Calculations on O-vacancy defect near the interface of an amorphous HfO2 film on amorphous InGaZn4O7 (0.2 Å into the amorphous HfO2 from interface 1, total charge 0, reaction: the O vacancy + H2 → 2 H on its cations) with HISS (remark: one path at one site in one model; more than one step, with one saddle converged; not checked against measurements) yield an E_TS relative to neutral site + H2(g) of 1.00 eV.

With RPBE, we obtain for an O vacancy near the interface of m-HfO2(001) on a-SiO2 (6.0 Å into the amorphous SiO2 from interface 1, total charge 0, reaction: Si-Si + H2 → Si-H + H-Si) (remark: one path at one site in one model; an end point may not be fully relaxed; not checked against measurements) an E_TS relative to neutral site + H2(g) of 2.80 eV and a ΔE_FS vs. neutral site + H2(g) of 0.41 eV.